Within PBEsol on HSE06 geometries, a Hg dopant on an In site in c-indium oxide (charge 0, spin 1/2, on the In site with 6 O at a mean 2.19 Å, about C2 symmetry, nucleus: In with 6 O at 2.11 to 2.22 Å, 4.17 Å from the atom with the most spin, mean of 2 alike) (remark: the isotropic part lacks core polarization) is found to have an indium-115 isotropic HFC constant of -22.2 MHz and an anisotropic ¹¹⁵In hyperfine interaction constant b (A∥ = a + 2b) of -0.29 MHz.